Simulation summary

Compound	Space group	Theory	Result
Zr2AuAl2	#127	DFT-r2SCAN	a 6.592 Å; cell length c 4.324 Å; mass density 7.660 g cm⁻³; mean nearest-neighbour distance 2.672 Å; minimum nearest-neighbour distance 2.555 Å
Sc2Ir5B4	#69	r2SCAN+SOC	near-Fermi-level density of states (DOS, window half-width ≈ 0.4 eV) 0.295 states/eV per atom